crystal	functional	remark	result
Nb2CS2–single-layer bismuth oxybromide interface	r2SCAN+rVV10	-	work per unit area to rigidly separate the interface 0.255 J/m2; equilibrium interlayer distance deq 3.26 Å; contact work function 5.74 eV; vacuum level change (sheet-covered minus bare surface) -0.0938 eV
rhombohedral indium fluoride (01-12) deposited on cubic aluminum arsenide (110)	r2SCAN+rVV10 with HSE06 band edges	-	valence band offset Ev(film) − Ev(substrate) -5.14 eV; conduction band offset Ec(film) − Ec(substrate) -0.679 eV
V3Si on SiGe(001)	r2SCAN with HSE06 band edges	-	n-type Schottky barrier height 0.670 eV; p-type Schottky barrier height 0.364 eV
α-Co2Si(100) on top of zinc-blende boron nitride (100)	r2SCAN+rVV10	this method failed a lab check: work of separation	W_sep 4.53 J/m2
gallium arsenide (110) with a tungsten carbide overlayer	DFT-r2SCAN	-	specific interface energy γi 2.65 J/m2
orthorhombic lanthanum lutetium oxide (100) deposited on cubic indium phosphide (110)	r2SCAN+rVV10 with HSE06 band edges	-	valence band offset Ev(film) − Ev(substrate) -2.15 eV; conduction band offset Ec(film) − Ec(substrate) 3.03 eV
Fm-3m RbCl(100) on Fm-3m KBr(100), fit 2	r2SCAN+rVV10	-	W_sep 0.164 J/m2; shortest distance across the interface 3.46 Å; dipole-induced potential shift at the interface -0.247 eV
cadmium selenide (0001) with a pentatitanium trisilicide overlayer	r2SCAN with HSE06 band edges	this method failed a lab check: a barrier's change between two contacts on one III–V crystal; this method failed a lab check: a barrier's change between two nitrides or other such compounds on Si or Ge	n-type Schottky barrier height -0.879 eV; p-type Schottky barrier height 2.29 eV
cubic rubidium chloride (100) deposited on pyroxene-type BiGaO3(100)	r2SCAN+rVV10 with HSE06 band edges	-	valence band offset Ev(film) − Ev(substrate) -0.766 eV; conduction band offset Ec(film) − Ec(substrate) 2.59 eV
body-centered cubic tungsten(110) on top of cubic beryllium selenide (110)	r2SCAN+rVV10 with HSE06 band edges	this method failed a lab check: a barrier's change between two metals on one substrate	n-type Schottky barrier height 1.03 eV; p-type Schottky barrier height 2.30 eV
palladium(111) coating on lithium fluoride (001) (rock salt type)	r2SCAN+rVV10 with HSE06 band edges	-	n-type Schottky barrier height 6.94 eV
cubic titanium nitride (100) on top of tetragonal Ba2Nb5O9(001)	r2SCAN+rVV10	-	W_sep 2.57 J/m2; shortest distance across the interface 2.10 Å; contact potential difference Φ(film) − Φ(substrate) -0.321 eV